Simulation summary

CGeO7Y2 [P-1] by r2SCAN (remark: without LO-TO splitting) → highest optical phonon frequency at Γ 1466 cm-1
LiTl3Mo2O8 [P63mc] by r2SCAN (remark: without LO-TO splitting) → highest optical phonon frequency at Γ 979 cm-1
Br6K4Mg [R-3c] by r2SCAN+rVV10 (remark: without LO-TO splitting) → highest optical phonon frequency at Γ 229 cm-1
O9S3V [Cc] by r2SCAN+U (remark: without LO-TO splitting) → highest optical phonon frequency at Γ 1354 cm-1